1. Sc3CuO (110) surface [No. 63], 9.4 Å slab: DFT (PBEsol) near-Fermi-level density of states (DOS, window half-width ≈ 0.2 eV) 0.938 states/eV per atom
2. Sc5C (11-20) surface [No. 166], 8.1 Å slab: r2SCAN meta-GGA near-Fermi-level density of states (DOS, window half-width ≈ 0.2 eV) 1.339 states/eV per atom
3. Hf5CN4 (110) surface [No. 12], 6.0 Å slab: r2SCAN+SOC near-Fermi-level density of states (DOS, window half-width ≈ 0.2 eV) 0.316 states/eV per atom
4. Ni2CuIn (100) surface [No. 139], 7.7 Å slab: optB88-vdW near-Fermi-level density of states (DOS, window half-width ≈ 0.2 eV) 0.638 states/eV per atom
5. Mn5Rh [No. 189]: DFT (PBEsol) near-Fermi-level density of states (DOS, window half-width ≈ 0.2 eV) 1.240 states/eV per atom, shear modulus (VRH average) 150.7 GPa, Hill Young's modulus EH 389.1 GPa, elastic stiffness coefficient c11 496.3 GPa, elastic stiffness coefficient c12 241.9 GPa, elastic stiffness coefficient c13 182.1 GPa
6. La2Au6Al [No. 164]: HSE12 near-Fermi-level density of states (DOS, window half-width ≈ 0.2 eV) 0.337 states/eV per atom
7. YZr5Zn6 [Immm], (001) surface, 7.1 Å film: WC near-Fermi-level density of states (DOS, window half-width ≈ 0.2 eV) 1.255 states/eV per atom
8. PtGaGe (110) surface [No. 216], 10.5 Å slab: DFT-LDA (remark: doubtful) near-Fermi-level density of states (DOS, window half-width ≈ 0.2 eV) 0.404 states/eV per atom